{"formula": "Ba3Pd3Ga8", "sg": "Immm", "xc": "r²SCAN", "unscreened plasma energy of free electrons [eV]": 3.26, "least unscreened plasma energy over polarisations [eV]": 2.87, "lowest plasmon [eV]": 11.46, "plasmonic quality −ε1/ε2 at 633 nm": 0.03, "sunlight absorbed by an opaque piece [%]": 44, "daylight through a 10 nm film [%]": 23}
{"formula": "CaAgAu", "sg": "C2/m", "xc": "r²SCAN", "unscreened plasma energy of free electrons [eV]": 5.08, "least unscreened plasma energy over polarisations [eV]": 4.37, "lowest plasmon [eV]": 8.44, "plasmonic quality −ε1/ε2 at 633 nm": 0.38, "sunlight absorbed by an opaque piece [%]": 35, "daylight through a 10 nm film [%]": 30}
{"formula": "Rh3PtGa2", "sg": "P2/m", "xc": "r²SCAN", "unscreened plasma energy of free electrons [eV]": 5.03, "least unscreened plasma energy over polarisations [eV]": 4.22, "lowest plasmon [eV]": 21.14, "plasmonic quality −ε1/ε2 at 633 nm": 0.18, "sunlight absorbed by an opaque piece [%]": 35, "daylight through a 10 nm film [%]": 21}
{"formula": "Heusler Cu2ZrAl", "sg": "Fm-3m", "xc": "r²SCAN", "unscreened plasma energy of free electrons [eV]": 5.47, "lowest plasmon [eV]": 14.85, "interband onset [eV]": 0.58, "plasmonic quality −ε1/ε2 at 633 nm": 0.00, "sunlight absorbed by an opaque piece [%]": 49, "daylight through a 10 nm film [%]": 34}
{"formula": "La2Ag3Au4", "sg": "Fmmm", "xc": "r²SCAN", "unscreened plasma energy of free electrons [eV]": 3.92, "least unscreened plasma energy over polarisations [eV]": 3.73, "lowest plasmon [eV]": 9.87, "plasmonic quality −ε1/ε2 at 633 nm": 0.50, "sunlight absorbed by an opaque piece [%]": 40, "daylight through a 10 nm film [%]": 37}
{"formula": "Sr2Pt3AuBi4", "sg": "P-4m2", "xc": "r2SCAN+rVV10", "unscreened plasma energy of free electrons [eV]": 3.86, "least unscreened plasma energy over polarisations [eV]": 2.74, "lowest plasmon [eV]": 11.69, "plasmonic quality −ε1/ε2 at 633 nm": 0.23, "sunlight absorbed by an opaque piece [%]": 43, "daylight through a 10 nm film [%]": 34}
{"formula": "Rh2CuSi", "sg": "P4/mmm", "xc": "r²SCAN", "unscreened plasma energy of free electrons [eV]": 5.13, "least unscreened plasma energy over polarisations [eV]": 4.66, "lowest plasmon [eV]": 20.49, "sunlight absorbed by an opaque piece [%]": 43, "daylight through a 10 nm film [%]": 25, "width of hyperbolic range [eV]": 0.00}
{"formula": "W2RhIr9", "sg": "P4/mmm", "xc": "r²SCAN", "unscreened plasma energy of free electrons [eV]": 5.18, "least unscreened plasma energy over polarisations [eV]": 3.72, "plasmonic quality −ε1/ε2 at 633 nm": 0.22, "sunlight absorbed by an opaque piece [%]": 29, "daylight through a 10 nm film [%]": 10, "width of hyperbolic range [eV]": 0.00}
{"formula": "InHfSe2", "sg": "R3m", "xc": "r2SCAN+rVV10", "unscreened plasma energy of free electrons [eV]": 3.61, "least unscreened plasma energy over polarisations [eV]": 1.79, "lowest plasmon [eV]": 1.75, "width of clear window above plasmon [eV]": 0.00, "sunlight absorbed by an opaque piece [%]": 55, "daylight through a 10 nm film [%]": 40}
{"formula": "LaPtAu", "sg": "Imm2", "xc": "r²SCAN", "unscreened plasma energy of free electrons [eV]": 3.68, "least unscreened plasma energy over polarisations [eV]": 3.36, "lowest plasmon [eV]": 11.77, "sunlight absorbed by an opaque piece [%]": 48, "daylight through a 10 nm film [%]": 33, "width of hyperbolic range [eV]": 0.00}
{"formula": "LaNi4In6", "sg": "I-42m", "xc": "r²SCAN", "unscreened plasma energy of free electrons [eV]": 2.19, "least unscreened plasma energy over polarisations [eV]": 1.97, "lowest plasmon [eV]": 12.13, "sunlight absorbed by an opaque piece [%]": 43, "daylight through a 10 nm film [%]": 17, "width of hyperbolic range [eV]": 0.00}
{"formula": "CoSnGe", "sg": "F-43m", "xc": "r²SCAN", "unscreened plasma energy of free electrons [eV]": 5.23, "lowest plasmon [eV]": 16.97, "sunlight absorbed by an opaque piece [%]": 45, "daylight through a 10 nm film [%]": 20, "mean interband ε2 from 800 to 2500 nm": 20}
{"formula": "Pt4Si", "sg": "I4/m", "xc": "r²SCAN", "unscreened plasma energy of free electrons [eV]": 5.97, "least unscreened plasma energy over polarisations [eV]": 5.27, "lowest plasmon [eV]": 17.82, "plasmonic quality −ε1/ε2 at 633 nm": 0.47, "sunlight absorbed by an opaque piece [%]": 35, "daylight through a 10 nm film [%]": 29}
{"formula": "Ta4CoAs", "sg": "P4/mcc", "xc": "r²SCAN", "unscreened plasma energy of free electrons [eV]": 2.09, "least unscreened plasma energy over polarisations [eV]": 1.92, "lowest plasmon [eV]": 21.25, "sunlight absorbed by an opaque piece [%]": 43, "daylight through a 10 nm film [%]": 16, "width of hyperbolic range [eV]": 0.00}
{"formula": "SrCd2Ga2", "sg": "I4/mmm", "xc": "r²SCAN", "unscreened plasma energy of free electrons [eV]": 5.68, "least unscreened plasma energy over polarisations [eV]": 5.11, "lowest plasmon [eV]": 10.69, "sunlight absorbed by an opaque piece [%]": 42, "daylight through a 10 nm film [%]": 24, "width of hyperbolic range [eV]": 0.00}
{"formula": "Sr3Fe2SnO9", "sg": "P-3m1", "xc": "r2SCAN+U", "unscreened plasma energy of free electrons [eV]": 1.61, "least unscreened plasma energy over polarisations [eV]": 1.39, "sunlight absorbed by an opaque piece [%]": 72, "daylight through a 10 nm film [%]": 78, "width of hyperbolic range [eV]": 0.00, "mean interband ε2 from 800 to 2500 nm": 8.6}
{"formula": "SrCu4Sb2", "sg": "R-3m", "xc": "r²SCAN", "unscreened plasma energy of free electrons [eV]": 3.55, "least unscreened plasma energy over polarisations [eV]": 3.12, "lowest plasmon [eV]": 13.22, "sunlight absorbed by an opaque piece [%]": 55, "daylight through a 10 nm film [%]": 25, "width of hyperbolic range [eV]": 0.00}
{"formula": "CaMnAs2", "sg": "P4/nmm", "xc": "r²SCAN", "unscreened plasma energy of free electrons [eV]": 4.76, "least unscreened plasma energy over polarisations [eV]": 0.16, "lowest plasmon [eV]": 15.72, "sunlight absorbed by an opaque piece [%]": 50, "daylight through a 10 nm film [%]": 48, "width of hyperbolic range [eV]": 1.30}
{"formula": "V3Ru3Pt2", "sg": "Pmmm", "xc": "r²SCAN", "unscreened plasma energy of free electrons [eV]": 4.93, "least unscreened plasma energy over polarisations [eV]": 4.18, "lowest plasmon [eV]": 12.30, "sunlight absorbed by an opaque piece [%]": 33, "daylight through a 10 nm film [%]": 9, "width of hyperbolic range [eV]": 0.00}
{"formula": "Sr3Mg4Au4", "sg": "Immm", "xc": "r²SCAN", "unscreened plasma energy of free electrons [eV]": 3.55, "least unscreened plasma energy over polarisations [eV]": 3.14, "lowest plasmon [eV]": 8.77, "plasmonic quality −ε1/ε2 at 633 nm": 1.2, "sunlight absorbed by an opaque piece [%]": 29, "daylight through a 10 nm film [%]": 40}
{"formula": "La5AsS5", "sg": "C2/m", "xc": "r2SCAN+rVV10", "unscreened plasma energy of free electrons [eV]": 3.28, "least unscreened plasma energy over polarisations [eV]": 2.75, "lowest plasmon [eV]": 1.44, "width of clear window above plasmon [eV]": 0.76, "sunlight absorbed by an opaque piece [%]": 68, "daylight through a 10 nm film [%]": 81}
{"formula": "LaRhIn", "sg": "C2/m", "xc": "r²SCAN", "unscreened plasma energy of free electrons [eV]": 2.92, "least unscreened plasma energy over polarisations [eV]": 2.38, "lowest plasmon [eV]": 13.10, "sunlight absorbed by an opaque piece [%]": 47, "daylight through a 10 nm film [%]": 26, "width of hyperbolic range [eV]": 0.00}
{"formula": "ZrWIr6", "sg": "P-6m2", "xc": "r²SCAN", "unscreened plasma energy of free electrons [eV]": 4.99, "least unscreened plasma energy over polarisations [eV]": 4.69, "sunlight absorbed by an opaque piece [%]": 41, "daylight through a 10 nm film [%]": 12, "width of hyperbolic range [eV]": 0.00, "mean interband ε2 from 800 to 2500 nm": 32}
{"formula": "Tm2Pd2In", "sg": "P4/mbm", "xc": "r²SCAN", "unscreened plasma energy of free electrons [eV]": 3.80, "least unscreened plasma energy over polarisations [eV]": 3.36, "lowest plasmon [eV]": 13.42, "plasmonic quality −ε1/ε2 at 633 nm": 0.30, "sunlight absorbed by an opaque piece [%]": 39, "daylight through a 10 nm film [%]": 32}
{"formula": "tungsten diphosphide", "sg": "Cmc21", "xc": "r²SCAN", "unscreened plasma energy of free electrons [eV]": 2.37, "least unscreened plasma energy over polarisations [eV]": 2.01, "interband onset [eV]": 0.60, "sunlight absorbed by an opaque piece [%]": 54, "daylight through a 10 nm film [%]": 22, "width of hyperbolic range [eV]": 0.04}
{"formula": "Sm2Pt6P3", "sg": "I41/amd", "xc": "r²SCAN", "unscreened plasma energy of free electrons [eV]": 3.50, "least unscreened plasma energy over polarisations [eV]": 1.08, "lowest plasmon [eV]": 14.66, "sunlight absorbed by an opaque piece [%]": 47, "daylight through a 10 nm film [%]": 29, "width of hyperbolic range [eV]": 0.00}
{"formula": "Ta4CSe5", "sg": "C2/m", "xc": "r²SCAN", "unscreened plasma energy of free electrons [eV]": 2.58, "least unscreened plasma energy over polarisations [eV]": 1.15, "lowest plasmon [eV]": 21.48, "sunlight absorbed by an opaque piece [%]": 56, "daylight through a 10 nm film [%]": 33, "width of hyperbolic range [eV]": 0.46}
{"formula": "TiNbGe", "sg": "I4/mmm", "xc": "r²SCAN", "unscreened plasma energy of free electrons [eV]": 4.22, "least unscreened plasma energy over polarisations [eV]": 3.59, "lowest plasmon [eV]": 18.23, "plasmonic quality −ε1/ε2 at 633 nm": 0.19, "sunlight absorbed by an opaque piece [%]": 41, "daylight through a 10 nm film [%]": 25}
{"formula": "Fe8Ni", "sg": "I4/mmm", "xc": "r²SCAN", "unscreened plasma energy of free electrons [eV]": 6.20, "least unscreened plasma energy over polarisations [eV]": 6.05, "lowest plasmon [eV]": 7.08, "plasmonic quality −ε1/ε2 at 633 nm": 0.20, "sunlight absorbed by an opaque piece [%]": 37, "daylight through a 10 nm film [%]": 24}
{"formula": "La2MgZr", "sg": "P4/mmm", "xc": "r²SCAN", "unscreened plasma energy of free electrons [eV]": 4.07, "least unscreened plasma energy over polarisations [eV]": 3.44, "lowest plasmon [eV]": 11.24, "plasmonic quality −ε1/ε2 at 633 nm": 0.73, "sunlight absorbed by an opaque piece [%]": 30, "daylight through a 10 nm film [%]": 23}
{"formula": "Zr8Sn", "sg": "I4/mmm", "xc": "r²SCAN", "unscreened plasma energy of free electrons [eV]": 3.05, "least unscreened plasma energy over polarisations [eV]": 2.91, "lowest plasmon [eV]": 16.33, "plasmonic quality −ε1/ε2 at 633 nm": 0.18, "sunlight absorbed by an opaque piece [%]": 37, "daylight through a 10 nm film [%]": 22}
{"formula": "Ca3Pt9SiB2", "sg": "P-3m1", "xc": "r²SCAN", "unscreened plasma energy of free electrons [eV]": 3.53, "least unscreened plasma energy over polarisations [eV]": 3.42, "lowest plasmon [eV]": 12.72, "sunlight absorbed by an opaque piece [%]": 44, "daylight through a 10 nm film [%]": 19, "width of hyperbolic range [eV]": 0.00}